First-principles data

Task: estimate the r2SCAN+U result for Ruddlesden-Popper Sr2MnO4.
Answer: √⟨u²⟩ per Cartesian component for Sr at 298 K 0.070 Å, √⟨u²⟩ per Cartesian component for Mn at 298 K 0.053 Å and √⟨u²⟩ per Cartesian component for O at 298 K 0.078 Å

Q: What does r²SCAN give for PdP2O7 in P2_1/c?
A: The √⟨u²⟩ per Cartesian component for Pd at 298 K is 0.058 Å, the √⟨u²⟩ per Cartesian component for P at 298 K is 0.066 Å and the √⟨u²⟩ per Cartesian component for O at 298 K is 0.090 Å.

Task: estimate the r²SCAN result for the scandium selenide ScSe2 in C2/m.
Answer: √⟨u²⟩ per Cartesian component for Sc at 298 K 0.100 Å and √⟨u²⟩ per Cartesian component for Se at 298 K 0.103 Å

Task: estimate the r²SCAN result for LaCrAsO in P4/nmm.
Answer: √⟨u²⟩ per Cartesian component for La at 298 K 0.074 Å, √⟨u²⟩ per Cartesian component for Cr at 298 K 0.097 Å, √⟨u²⟩ per Cartesian component for As at 298 K 0.095 Å and √⟨u²⟩ per Cartesian component for O at 298 K 0.084 Å